We ran r2SCAN+rVV10 on B2 BaTe and found that its theoretical density is 5.87 g cm⁻³, its decomposition energy (negative if stable) is 142 meV/atom and its E<sub>coh</sub> per atom is 4.32 eV/atom. In the lab, BaTe (Fm-3m) shows a cohesive energy of 707 kJ/mol (heats of formation). In the lab, BaTe (phase not stated) shows a density of 5.13 g/cm³ (cubic).
When Ba3HfSe5 (P4/mbm) is calculated with r2SCAN, the theoretical density is 5.56 g cm⁻³, the decomposition energy (negative if stable) is 48 meV/atom and the E<sub>coh</sub> per atom is 4.89 eV/atom.